[r2SCAN] Dy1 Ga1 Zn1 (P6₃/mmc, no. 194): bare intraband plasma frequency ħω_p = 3.92 eV, smallest principal value of unscreened ħω_p = 2.64 eV, lowest bulk plasmon energy = 13.97 eV, localized surface plasmon resonance quality factor −ε1/ε2 at 633 nm = 0.38, solar-weighted absorptance of an optically thick sample = 44 %, VLT (10 nm film) = 39 %
[r2SCAN] Ag1 Al1 Cu2 Y4 (R3̄m, no. 166): bare intraband plasma frequency ħω_p = 3.44 eV, smallest principal value of unscreened ħω_p = 3.30 eV, lowest bulk plasmon energy = 12.11 eV, localized surface plasmon resonance quality factor −ε1/ε2 at 633 nm = 0.06, solar-weighted absorptance of an optically thick sample = 45 %, VLT (10 nm film) = 36 %
[r2SCAN+rVV10] Ca1 Ir1 Sr1 Zn1 (R3m, no. 160): bare intraband plasma frequency ħω_p = 3.98 eV, lowest bulk plasmon energy = 6.77 eV, localized surface plasmon resonance quality factor −ε1/ε2 at 633 nm = 0.30, solar-weighted absorptance of an optically thick sample = 45 %, VLT (10 nm film) = 35 %, energy width ΔE of the hyperbolic window = 0.00 eV
[r2SCAN] La4 Pd2 Ru1 (C2/m, no. 12): bare intraband plasma frequency ħω_p = 3.03 eV, smallest principal value of unscreened ħω_p = 2.79 eV, lowest bulk plasmon energy = 10.26 eV, localized surface plasmon resonance quality factor −ε1/ε2 at 633 nm = 0.10, solar-weighted absorptance of an optically thick sample = 43 %, VLT (10 nm film) = 27 %
[r2SCAN] Al6 Ca2 Pd1 (P3̄m1, no. 164): bare intraband plasma frequency ħω_p = 4.60 eV, lowest bulk plasmon energy = 13.83 eV, localized surface plasmon resonance quality factor −ε1/ε2 at 633 nm = 0.42, solar-weighted absorptance of an optically thick sample = 34 %, VLT (10 nm film) = 24 %, energy width ΔE of the hyperbolic window = 0.00 eV
[r2SCAN] Ca2Ni4GeP3 (P-4m2): bare intraband plasma frequency ħω_p = 4.64 eV, smallest principal value of unscreened ħω_p = 4.00 eV, lowest bulk plasmon energy = 17.59 eV, localized surface plasmon resonance quality factor −ε1/ε2 at 633 nm = 0.38, solar-weighted absorptance of an optically thick sample = 42 %, VLT (10 nm film) = 43 %
[r2SCAN] CaRuAl4 (Pmma): bare intraband plasma frequency ħω_p = 4.24 eV, smallest principal value of unscreened ħω_p = 2.53 eV, lowest bulk plasmon energy = 15.43 eV, solar-weighted absorptance of an optically thick sample = 46 %, VLT (10 nm film) = 23 %, energy width ΔE of the hyperbolic window = 0.00 eV
[r2SCAN] Al1 Ba2 Ni2 (C2/c, no. 15): bare intraband plasma frequency ħω_p = 2.52 eV, smallest principal value of unscreened ħω_p = 1.74 eV, lowest bulk plasmon energy = 8.80 eV, localized surface plasmon resonance quality factor −ε1/ε2 at 633 nm = 0.21, solar-weighted absorptance of an optically thick sample = 44 %, VLT (10 nm film) = 32 %
[r2SCAN] Ca2 Ga10 Pd1 (I4/mmm, no. 139): bare intraband plasma frequency ħω_p = 5.24 eV, smallest principal value of unscreened ħω_p = 3.29 eV, lowest bulk plasmon energy = 13.80 eV, solar-weighted absorptance of an optically thick sample = 36 %, VLT (10 nm film) = 15 %, energy width ΔE of the hyperbolic window = 0.00 eV
[r2SCAN] Ag1 Cu2 Mg3 Y3 (P6̄2m, no. 189): bare intraband plasma frequency ħω_p = 3.76 eV, smallest principal value of unscreened ħω_p = 3.17 eV, lowest bulk plasmon energy = 11.73 eV, localized surface plasmon resonance quality factor −ε1/ε2 at 633 nm = 0.57, solar-weighted absorptance of an optically thick sample = 34 %, VLT (10 nm film) = 31 %
[r2SCAN] Ag2 Au2 Ca1 (I4/mmm, no. 139): bare intraband plasma frequency ħω_p = 5.90 eV, smallest principal value of unscreened ħω_p = 4.77 eV, lowest bulk plasmon energy = 7.62 eV, localized surface plasmon resonance quality factor −ε1/ε2 at 633 nm = 0.28, solar-weighted absorptance of an optically thick sample = 35 %, VLT (10 nm film) = 34 %
[r2SCAN] Zr3PdPt2Zn2Al (Amm2): bare intraband plasma frequency ħω_p = 3.59 eV, smallest principal value of unscreened ħω_p = 2.02 eV, lowest bulk plasmon energy = 14.38 eV, solar-weighted absorptance of an optically thick sample = 43 %, VLT (10 nm film) = 18 %, energy width ΔE of the hyperbolic window = 0.00 eV
[r2SCAN] La3Ni8In (R3m): bare intraband plasma frequency ħω_p = 2.23 eV, smallest principal value of unscreened ħω_p = 1.65 eV, lowest bulk plasmon energy = 12.78 eV, solar-weighted absorptance of an optically thick sample = 41 %, VLT (10 nm film) = 20 %, energy width ΔE of the hyperbolic window = 0.00 eV
[r2SCAN] Au1 Cd2 La1 Pt1 (I4mm, no. 107): bare intraband plasma frequency ħω_p = 4.80 eV, smallest principal value of unscreened ħω_p = 4.57 eV, lowest bulk plasmon energy = 9.96 eV, localized surface plasmon resonance quality factor −ε1/ε2 at 633 nm = 0.39, solar-weighted absorptance of an optically thick sample = 35 %, VLT (10 nm film) = 39 %
[r2SCAN] PrRu2P2 (I4/mmm): bare intraband plasma frequency ħω_p = 4.79 eV, smallest principal value of unscreened ħω_p = 4.09 eV, lowest bulk plasmon energy = 18.97 eV, solar-weighted absorptance of an optically thick sample = 50 %, VLT (10 nm film) = 32 %, energy width ΔE of the hyperbolic window = 0.00 eV
[r2SCAN] Hf4In2BN (P-3m1): bare intraband plasma frequency ħω_p = 3.66 eV, smallest principal value of unscreened ħω_p = 2.30 eV, lowest bulk plasmon energy = 14.61 eV, solar-weighted absorptance of an optically thick sample = 46 %, VLT (10 nm film) = 24 %, energy width ΔE of the hyperbolic window = 0.00 eV
[r2SCAN] Cu1 Ga11 La1 (C2/m, no. 12): bare intraband plasma frequency ħω_p = 5.92 eV, smallest principal value of unscreened ħω_p = 5.27 eV, lowest bulk plasmon energy = 13.36 eV, localized surface plasmon resonance quality factor −ε1/ε2 at 633 nm = 1.0, solar-weighted absorptance of an optically thick sample = 19 %, VLT (10 nm film) = 10 %
[r2SCAN] Ga2 Pt1 Sr1 (Cmcm, no. 63): bare intraband plasma frequency ħω_p = 4.46 eV, smallest principal value of unscreened ħω_p = 3.65 eV, lowest bulk plasmon energy = 12.71 eV, localized surface plasmon resonance quality factor −ε1/ε2 at 633 nm = 0.45, solar-weighted absorptance of an optically thick sample = 41 %, VLT (10 nm film) = 36 %
[r2SCAN] TiTa2AlC2 (P63/mmc): bare intraband plasma frequency ħω_p = 3.87 eV, smallest principal value of unscreened ħω_p = 2.33 eV, lowest bulk plasmon energy = 22.18 eV, solar-weighted absorptance of an optically thick sample = 48 %, VLT (10 nm film) = 21 %, energy width ΔE of the hyperbolic window = 0.02 eV
[r2SCAN] Ge1 In2 La5 (Pbam, no. 55): bare intraband plasma frequency ħω_p = 1.95 eV, smallest principal value of unscreened ħω_p = 1.55 eV, lowest bulk plasmon energy = 11.74 eV, localized surface plasmon resonance quality factor −ε1/ε2 at 633 nm = 0.10, solar-weighted absorptance of an optically thick sample = 42 %, VLT (10 nm film) = 25 %
[r2SCAN] SrRhIrP2 (I-4m2): bare intraband plasma frequency ħω_p = 4.41 eV, lowest bulk plasmon energy = 17.83 eV, solar-weighted absorptance of an optically thick sample = 52 %, VLT (10 nm film) = 42 %, energy width ΔE of the hyperbolic window = 0.00 eV, absorptive part ε2 of the interband dielectric function averaged from 800 to 2500 nm = 15
[r2SCAN] Ca2Zn5Ga (Cmcm): bare intraband plasma frequency ħω_p = 4.17 eV, smallest principal value of unscreened ħω_p = 3.41 eV, lowest bulk plasmon energy = 12.13 eV, localized surface plasmon resonance quality factor −ε1/ε2 at 633 nm = 0.82, solar-weighted absorptance of an optically thick sample = 29 %, VLT (10 nm film) = 29 %
[r2SCAN] Ca5 In1 Mg2 (Pbam, no. 55): bare intraband plasma frequency ħω_p = 2.81 eV, smallest principal value of unscreened ħω_p = 2.59 eV, lowest bulk plasmon energy = 9.72 eV, localized surface plasmon resonance quality factor −ε1/ε2 at 633 nm = 1.1, solar-weighted absorptance of an optically thick sample = 29 %, VLT (10 nm film) = 48 %
[r2SCAN] Ag6 Ca2 In1 (P3̄m1, no. 164): bare intraband plasma frequency ħω_p = 4.80 eV, smallest principal value of unscreened ħω_p = 4.39 eV, lowest bulk plasmon energy = 3.76 eV, width of the transparent window on the high-energy side of the plasmon = 0.00 eV, localized surface plasmon resonance quality factor −ε1/ε2 at 633 nm = 1.5, solar-weighted absorptance of an optically thick sample = 22 %
[r2SCAN] Al2 Au1 Sc1 (Cmcm, no. 63): bare intraband plasma frequency ħω_p = 4.59 eV, smallest principal value of unscreened ħω_p = 2.89 eV, lowest bulk plasmon energy = 13.35 eV, solar-weighted absorptance of an optically thick sample = 42 %, VLT (10 nm film) = 23 %, energy width ΔE of the hyperbolic window = 0.00 eV
[r2SCAN] Sc2IrGa5 (I4/mmm): bare intraband plasma frequency ħω_p = 5.76 eV, smallest principal value of unscreened ħω_p = 5.38 eV, lowest bulk plasmon energy = 14.83 eV, localized surface plasmon resonance quality factor −ε1/ε2 at 633 nm = 0.06, solar-weighted absorptance of an optically thick sample = 36 %, VLT (10 nm film) = 18 %
[r2SCAN] Ge3 Ta2 Ti3 (P6₃/mcm, no. 193): bare intraband plasma frequency ħω_p = 2.57 eV, smallest principal value of unscreened ħω_p = 1.82 eV, lowest bulk plasmon energy = 19.50 eV, localized surface plasmon resonance quality factor −ε1/ε2 at 633 nm = 0.03, solar-weighted absorptance of an optically thick sample = 44 %, VLT (10 nm film) = 24 %
[r2SCAN] SrPd2Au4 (I4/mmm): bare intraband plasma frequency ħω_p = 3.83 eV, smallest principal value of unscreened ħω_p = 3.06 eV, localized surface plasmon resonance quality factor −ε1/ε2 at 633 nm = 0.27, solar-weighted absorptance of an optically thick sample = 41 %, VLT (10 nm film) = 29 %, energy width ΔE of the hyperbolic window = 0.00 eV
[r2SCAN] B3 Co1 Hf1 (Cmcm, no. 63): bare intraband plasma frequency ħω_p = 2.59 eV, smallest principal value of unscreened ħω_p = 2.32 eV, lowest bulk plasmon energy = 22.89 eV, solar-weighted absorptance of an optically thick sample = 46 %, VLT (10 nm film) = 19 %, energy width ΔE of the hyperbolic window = 0.00 eV
[r2SCAN] Y2AuZn5 (Cmcm): bare intraband plasma frequency ħω_p = 3.82 eV, smallest principal value of unscreened ħω_p = 2.60 eV, lowest bulk plasmon energy = 12.60 eV, localized surface plasmon resonance quality factor −ε1/ε2 at 633 nm = 0.96, solar-weighted absorptance of an optically thick sample = 32 %, VLT (10 nm film) = 35 %
[r2SCAN] Al2 Ru2 Sc1 (P4/mbm, no. 127): bare intraband plasma frequency ħω_p = 3.61 eV, smallest principal value of unscreened ħω_p = 3.05 eV, lowest bulk plasmon energy = 18.63 eV, localized surface plasmon resonance quality factor −ε1/ε2 at 633 nm = 0.11, solar-weighted absorptance of an optically thick sample = 44 %, VLT (10 nm film) = 26 %
[r2SCAN] Co3 Sc2 Zn1 (P6₃/mmc, no. 194): bare intraband plasma frequency ħω_p = 3.23 eV, smallest principal value of unscreened ħω_p = 2.88 eV, lowest bulk plasmon energy = 13.86 eV, localized surface plasmon resonance quality factor −ε1/ε2 at 633 nm = 0.22, solar-weighted absorptance of an optically thick sample = 39 %, VLT (10 nm film) = 21 %